First-principles data

- tetragonal YFe2B2 (space group I4/mmm, No. 139): r2SCAN interband ε2 (3 eV) 14, interband ε2 (5 eV) 9.6
- Ta2NbRh9 (space group P4/mmm): r2SCAN interband ε2 (3 eV) 41, interband ε2 (5 eV) 9.8
- monoclinic Zn2GeBr6 (space group C2/c, No. 15): HSE06 calculated band gap 3.60 eV
- christelite (Cu2Zn3(SO4)2(OH)6·4H2O): r2SCAN energy above hull 2 meV/atom, cohesive energy 3.84 eV/atom, density 3.20 g/cm³
- Pd2SbTe2 (space group P63/mmc): r2SCAN+rVV10 width of hyperbolic range 0.00 eV, mean interband ε2 from 800 to 2500 nm 51
- monoclinic CrPaSe4 (space group C2/c, No. 15): HSE06 calculated band gap 0.98 eV
- orthorhombic BaLaAsO (space group Pmc21, No. 26): r2SCAN + SOC valence spin splitting 0.00 meV, valence spin splitting coefficient α 0.28 eV Å, conduction spin splitting 0.00 meV, conduction spin splitting coefficient α 0.21 eV Å
- monoclinic LiCuCrF6 (space group C2/c, No. 15): r2SCAN+U hole mass (at 9° from the normal to the ab plane) 5.9 m_e, hole mass (along b) 7.6 m_e, hole mass (at 9° from a) 15 m_e
- monoclinic C9H6IN (space group P21/c, No. 14): r2SCAN+rVV10 mean Bader basin volume (C) 10.6 Å³, mean Bader basin volume (H) 6.6 Å³, mean Bader basin volume (N) 15.6 Å³, mean Bader basin volume (I) 42.2 Å³
- tetragonal Sr2Ni4GeSb3 (space group P-4m2, No. 115): r2SCAN colour CIELAB (L*) 71, colour CIELAB (a*) 6, colour CIELAB (b*) 15, colour CIELAB (C*) 16
- monoclinic Na4TcN3 (space group Cc, No. 9): r2SCAN shifted to the HSE06 gap refractive index at long wavelengths 2.09, electronic permittivity 4.37, refractive index at 589 nm 2.20, birefringence at long wavelengths 0.220, birefringence at 589 nm 0.230, Abbe number 12
- tetragonal NaLi2Np2O7 (space group I4/mmm, No. 139): r2SCAN sizes of spin moments (with spin-orbit coupling, Np) 1.16 μB